orthorhombic Sc4NSe3 in Cmmm by r2SCAN → mean interband ε2 from 800 to 2500 nm 19
monoclinic intermetallic Ag6Au5Ga in C2/m by r2SCAN → mean interband ε2 from 800 to 2500 nm 27
hexagonal vanadium cobalt silicide V2Co3Si in P6_3/mmc by r2SCAN → mean interband ε2 from 800 to 2500 nm 44
tetragonal LaFeGeN in P4/nmm by r2SCAN → mean interband ε2 from 800 to 2500 nm 8.5